Calculated properties

With DFT (r2SCAN), we obtain for Li7Sn2 (Cmmm) (crystal structure from r2SCAN, cell edges c, a, b in order of increasing length) a (ρ₀λ)_a, constant mean free path of 54.6 ×10⁻¹⁶ Ω m², a product of bulk resistivity and electron mean free path for current along b, with constant mean free path of 133 ×10⁻¹⁶ Ω m², a ρλ along the c axis at constant λ of 28.7 ×10⁻¹⁶ Ω m² and a ρ×λ figure of merit (constant mean free path, from the isotropic average of the conductivity tensor) of 49.5 ×10⁻¹⁶ Ω m².
With DFT-PBEsol, we obtain for Li2PdAl (F-43m) (r2SCAN lattice parameters and atomic positions) a ρλ at constant λ of 8.26 ×10⁻¹⁶ Ω m².
Calculations on ScPtP (Pnma) (r2SCAN-relaxed structure, b < a < c) with LAK (remark: its Fermi surface is small, so slight doping could change this greatly) yield a (ρ₀λ)_a, constant mean free path of 203 ×10⁻¹⁶ Ω m², a product of bulk resistivity and electron mean free path for current along b, with constant mean free path of 128 ×10⁻¹⁶ Ω m², a ρλ along the c axis at constant λ of 189 ×10⁻¹⁶ Ω m² and a ρ×λ figure of merit (constant mean free path, from the isotropic average of the conductivity tensor) of 166 ×10⁻¹⁶ Ω m².
Calculations on eta-phase (Nb3Ni2Si) (r2SCAN lattice parameters and atomic positions) with LAK yield a ρλ at constant λ of 28.7 ×10⁻¹⁶ Ω m².